Calculated properties

the reaction NH3* + O* → NH2* + OH* on Pt(111) | harmonic transition-state theory on rev-vdW-DF2 (remark: this method missed its lab check on barriers; the saddle is mainly another motion than the bond's breaking) | log10 of the forward reaction rate per site in s⁻¹ at unit coverages and 200 °C -5.7 | log10 of the forward reaction rate per site in s⁻¹ at unit coverages and 300 °C -2.3 | log10 of the forward reaction rate per site in s⁻¹ at unit coverages and 400 °C 0.0 | log₁₀(k_−1/s⁻¹), reverse step, per site with θ = 1 for each reacting adsorbate, T = 300 °C 3.7
reaction Al(CH3)2Cl* → Al(CH3)Cl* + CH3* on Al-terminated RuAl(100) precovered with 1.9 dmbd per nm², 1.61 nm² cell, dmbd: 2,3-dimethylbutadiene | harmonic transition-state theory on RPBE//rev-vdW-DF2 (remark: may be too fast, as any rise to the separated fragments isn't counted) | log10(k$_f$/s⁻¹) at 200 °C 4.8 | log10(k$_f$/s⁻¹) at 300 °C 6.3 | log10(k$_f$/s⁻¹) at 400 °C 7.3 | log10 of the unblocked reaction probability per gas-surface encounter at 300 °C (no blocking by the layer) -13.6